{"formula": "the reaction Al(hfac)I2* → AlI2* + hfac* on Al/Cu-terminated θ-CuAl2(101)", "case": "hfac: hexafluoroacetylacetonate", "xc": "rev-vdW-DF2", "remark": "DFT didn't follow the whole path", "stretched Al-O bond length in the TS geometry (bond breaking) [Å]": 2.77, "ν_imag of the transition state (magnitude, slab frozen) [cm^-1]": 34, "net Bader charge of the adsorbate at the transition state [e]": -1.50, "E_ZPE(TS) − E_ZPE(IS) [eV]": -0.04}